Simulation summary

crystal & symmetry & theory & remark & photon energy at which the direct absorption coefficient reaches 1 μm⁻¹ [eV] & calculated absorption onset energy minus bandgap [eV] & photon energy at which the direct absorption coefficient reaches 10 μm⁻¹ [eV] & α$_{direct}$ at λ = 589 nm [per μm] & ideal PCE at 0.5 μm absorber thickness (direct transitions only) [%] \\
\hline
K6MgS4 & P63mc & r2SCAN+rVV10 shifted to the HSE06 gap & - & 3.44 & 0.07 & 4.02 & 0.00 & 1.5 \\
C$_{28}$H$_{28}$Cl$_{6}$Fe$_{2}$N$_{4}$O$_{2}$S$_{2}$ & P-1, #2 & r2SCAN+rVV10 shifted to the HSE06 gap & - & 3.80 & 0.02 & 3.86 & 0.00 & 0.3 \\
ZnAu2F8 & P21/c & r2SCAN shifted to the HSE06 gap & - & 4.14 & 0.22 & 5.46 & 0.00 & 0.0 \\
C$_{8}$H$_{10}$Cl$_{2}$O$_{4}$Pb$_{2}$ & P2$_{1}$/c, #14 & r2SCAN+rVV10 shifted to the HSE06 gap & - & 5.25 & 0.30 & 5.46 & 0.00 & 0.0 \\
Bi5O7I & C2/m & r2SCAN shifted to the HSE06 gap + spin-orbit coupling & - & 3.37 & 0.06 & 3.64 & 0.00 & 1.8 \\
CsHoIn2Br6 & R3 & r2SCAN+rVV10 shifted to the HSE06 gap & 4f levels left out & 4.08 & 0.23 & 4.08 & 0.00 & 0.0 \\
C$_{22}$H$_{32}$N$_{2}$O$_{11}$ & P1, #1 & r2SCAN+rVV10 shifted to the HSE06 gap & - & 5.58 & 0.07 & 5.60 & 0.00 & 0.0 \\
As$_{2}$Ca$_{5}$O$_{12}$Si & P2$_{1}$2$_{1}$2$_{1}$, #19 & r2SCAN shifted to the HSE06 gap & - & 6.29 & 0.68 & 7.17 & 0.00 & 0.0 \\
CaLiNpO$_{5}$ & C2/c, #15 & r2SCAN shifted to the HSE06 gap & - & 3.30 & 0.34 & 4.06 & 0.00 & 2.1 \\
Na$_{2}$NpO$_{6}$Pb & P2$_{1}$/c, #14 & r2SCAN shifted to the HSE06 gap & - & 3.50 & 0.79 & 3.96 & 0.00 & 1.3 \\
Cs2RbHfOF5 & I4mm & r2SCAN shifted to the HSE06 gap & - & 6.46 & 0.35 & 7.76 & 0.00 & 0.0 \\
Ca2MoO5 & C2 & r2SCAN shifted to the HSE06 gap & - & 4.54 & 0.13 & 4.91 & 0.00 & 0.0 \\
Na2AlF5 & Cmcm & r2SCAN shifted to the HSE06 gap & - & 9.31 & 0.55 & 9.72 & 0.00 & 0.0 \\
Cu3(CO3)2(OH)2 & P21/c & r2SCAN shifted to the HSE06 gap & - & 3.99 & 0.14 & 4.09 & 0.00 & 0.0 \\
Sr(NO$_{2}$)$_{2}$·H$_{2}$O & P2$_{1}$, #4 & r2SCAN shifted to the HSE06 gap & - & 4.21 & 0.01 & 5.98 & 0.00 & 0.0 \\
BiLaO$_{6}$Sr$_{2}$ & P2$_{1}$/c, #14 & r2SCAN shifted to the HSE06 gap & - & 4.04 & 0.54 & 4.30 & 0.00 & 0.0 \\
C$_{8}$H$_{13}$BaCoNO$_{10}$ & P-1, #2 & r2SCAN+U+rVV10 shifted to the HSE06 gap & - & 5.12 & 0.22 & 6.52 & 0.00 & 0.0 \\
CaK$_{2}$O$_{7}$Ta$_{2}$ & I4/mmm, #139 & r2SCAN shifted to the HSE06 gap & - & 4.83 & 1.23 & 5.47 & 0.00 & 0.0 \\
LiTmSiO$_{4}$ & Pnma, No. 62 & r2SCAN shifted to the HSE06 gap & 4f levels left out & 7.24 & 0.56 & 8.04 & 0.00 & 0.0 \\
AcO$_{6}$TeTl & P-31c, #163 & r2SCAN shifted to the HSE06 gap & - & 4.34 & 0.86 & 4.79 & 0.00 & 0.1 \\
F$_{4}$LiNi & C2/m, #12 & r2SCAN+U shifted to the HSE06 gap & - & 3.60 & 0.23 & 4.52 & 0.00 & 0.8 \\
Bi$_{2}$O$_{7}$Si$_{2}$ & C2/m, #12 & r2SCAN shifted to the HSE06 gap + spin-orbit coupling & - & 4.20 & 1.18 & 4.43 & 0.00 & 0.4 \\
perovskite H$_{3}$MgNa & - & r2SCAN shifted to the HSE06 gap & - & 5.14 & 0.61 & 5.57 & 0.00 & 0.0 \\
FrNa$_{2}$PS$_{4}$ & I-42m, #121 & r2SCAN+rVV10 shifted to the HSE06 gap & - & 4.41 & 0.66 & 5.29 & 0.00 & 0.0 \\
BrCl$_{4}$Tl$_{5}$ & R-3m, #166 & r2SCAN+rVV10 shifted to the HSE06 gap & - & 2.96 & 0.05 & 3.96 & 0.00 & 5.0 \\
SrGaAlSe4 & P4/nbm & r2SCAN+rVV10 shifted to the HSE06 gap & - & 3.15 & 0.39 & 3.72 & 0.00 & 2.6 \\
BH$_{5}$K$_{2}$ & Imm2, #44 & r2SCAN shifted to the HSE06 gap & - & 4.92 & 0.02 & 5.23 & 0.00 & 0.0 \\
C6H6CaCl2N2O & Pc & r2SCAN+rVV10 shifted to the HSE06 gap & - & 5.10 & 0.31 & 5.23 & 0.00 & 0.0 \\
MoN$_{3}$Y & C2/c, #15 & r2SCAN shifted to the HSE06 gap & - & 3.22 & 0.24 & 3.33 & 0.00 & 2.5 \\
Cd$_{3}$Cl$_{8}$Co & R-3m, #166 & r2SCAN+U+rVV10 shifted to the HSE06 gap & - & 4.65 & 0.24 & 6.01 & 0.00 & 0.0 \\
BrF$_{2}$Na & P6$_{3}$/mmc, #194 & r2SCAN shifted to the HSE06 gap & - & 5.60 & 2.45 & 6.55 & 0.00 & 0.0 \\
F$_{3}$O$_{3}$V$_{2}$ & P1, #1 & r2SCAN+U shifted to the HSE06 gap & - & 2.86 & 0.00 & 2.87 & 0.00 & 6.3 \\